Calculated properties

r2SCAN+rVV10 with HSE06 band edges run on tetragonal SnO2(100) covered by tetragonal LuVO4(110), fit 2 finished: VBO (LuVO4 − SnO2) = -0.354 eV, CBO (LuVO4 − SnO2) = 1.21 eV
r2SCAN+rVV10 with HSE06 band edges run on P63/mmc WS2(0001) on P-43m Cu3NbS4(110) finished: VBO (WS2 − Cu3NbS4) = -0.204 eV, CBO (WS2 − Cu3NbS4) = -1.28 eV
r2SCAN+rVV10 with HSE06 band edges run on C2/c ZnSiO3(110) on F-43m SiC(110) finished: VBO (ZnSiO3 − SiC) = -2.09 eV, CBO (ZnSiO3 − SiC) = 1.24 eV
r2SCAN+rVV10 with HSE06 band edges run on orthorhombic CaTiO3(100) covered by rhombohedral Sr3P2O8(01-12) finished: VBO (Sr3P2O8 − CaTiO3) = 0.245 eV, CBO (Sr3P2O8 − CaTiO3) = 3.85 eV
r2SCAN+rVV10 with HSE06 band edges run on cubic HfO2(111) covered by trigonal La2O3(0001) finished: VBO (La2O3 − HfO2) = 0.990 eV, CBO (La2O3 − HfO2) = 0.832 eV
r2SCAN+rVV10 with HSE06 band edges run on cubic CoAl2O4(100) covered by cubic KMgF3(100) finished: VBO (KMgF3 − CoAl2O4) = -4.25 eV, CBO (KMgF3 − CoAl2O4) = 0.458 eV
r2SCAN+rVV10 with HSE06 band edges run on orthorhombic ScAlN2(110) [wurtzite (10-10)] covered by cubic CaO(100), fit 2 finished: VBO (CaO − ScAlN2) = -1.46 eV, CBO (CaO − ScAlN2) = -0.355 eV
r2SCAN+rVV10 with HSE06 band edges run on tetragonal Ba2CaWO6(001) covered by tetragonal SrHCl(001) finished: VBO (SrHCl − Ba2CaWO6) = 0.303 eV, CBO (SrHCl − Ba2CaWO6) = 1.10 eV
r2SCAN+rVV10 with HSE06 band edges run on Fm-3m MgO(100) on Pm-3m Ca3PN(100) finished: VBO (MgO − Ca3PN) = -3.78 eV, CBO (MgO − Ca3PN) = 1.30 eV
r2SCAN+rVV10 with HSE06 band edges run on cubic BN(100) covered by 4H SiC(11-20) finished: VBO (SiC − BN) = 0.211 eV, CBO (SiC − BN) = -2.44 eV
r2SCAN+rVV10 with HSE06 band edges run on tetragonal Ba2OTe(001) covered by SiO2(001) (P4_12_12), fit 2 finished: VBO (SiO2 − Ba2OTe) = -3.40 eV, CBO (SiO2 − Ba2OTe) = 1.74 eV
r2SCAN+rVV10 with HSE06 band edges run on sillenite Bi12SiO20(100) covered by cubic KCl(100) finished: VBO (KCl − Bi12SiO20) = -1.03 eV, CBO (KCl − Bi12SiO20) = 2.19 eV
r2SCAN+rVV10 with HSE06 band edges run on rhombohedral Ba3W2O9(11-20) covered by cubic CaO(100) finished: VBO (CaO − Ba3W2O9) = 0.985 eV, CBO (CaO − Ba3W2O9) = 1.37 eV
r2SCAN+rVV10 with HSE06 band edges run on R-3m KLaS2(10-14) on R-3m RbSmS2(10-14) (remark: 4f levels left out) finished: VBO (KLaS2 − RbSmS2) = -0.280 eV, CBO (KLaS2 − RbSmS2) = 0.0756 eV
r2SCAN+rVV10 with HSE06 band edges run on cubic Si(100) covered by cubic NaCl(100), fit 2 finished: VBO (NaCl − Si) = -3.65 eV, CBO (NaCl − Si) = 1.92 eV
r2SCAN+rVV10 with HSE06 band edges run on Pnma Ca2GeO4(100) on Pnma Ca2SiO4(100) finished: VBO (Ca2GeO4 − Ca2SiO4) = -0.156 eV, CBO (Ca2GeO4 − Ca2SiO4) = -0.633 eV